First-principles data

| Crystal | System | Theory | Remark | ¹⁷O quadrupolar coupling constant C_Q [MHz] | Electric field gradient asymmetry parameter |
|---|---|---|---|---|---|
| InGaZnO4 in a low-density amorphous state at 5.24 g/cm³ | O atom (of a hydroxyl; neighbours Zn at 1.96 Å (which has 4 O), Zn at 2.01 Å (4 O); H at 0.967 Å; 0.97 Å from the defect) at interstitial H (charge -1; as a hydroxyl; nearest metals Zn at 2.4 Å, Zn at 2.4 Å, Ga at 2.7 Å, In at 3.0 Å and Zn at 3.4 Å) | HSE06 on r2SCAN geometries | such values missed their lab check; a learned potential made the glass; metals trap two of the electrons, and in HSE06 such forms are almost never as stable as charge +1; includes a lasting rearrangement of the glass | -6.63 | 0.30 |